| crystal | space group | theory | unit cell dimension a [angstrom] | lattice parameter b [angstrom] | c lattice constant [angstrom] |
|---|---|---|---|---|---|
| ordered TaW₀.₇₅Mo₀.₂₅ | #47 | r2SCAN meta-GGA | 3.225 | 4.572 | 9.092 |